First-principles data

Within HSE06 on r2SCAN geometries, an O atom (bonded to 1 In and 2 Zn; 2.68 Å from the defect) at interstitial H (charge +1; as a hydroxyl; nearest metals Zn at 2.4 Å, Zn at 2.4 Å, Zn at 2.4 Å, Ga at 2.4 Å and In at 2.7 Å) in amorphous InGaZnO4 with a low mass density of 5.53 g cm⁻³ (remark: such values missed their lab check; a learned potential made the glass) is found to have a ¹⁷O C_Q of 5.76 MHz.